Formula, Symmetry, Method, Remark, Mixing energy relative to Pb and Ag in the Fm-3m structure [meV per atom]
cubic AgPb3, #221, DFT (PBE), doubtful: the cell and its end members may not have kept one structure, 84.41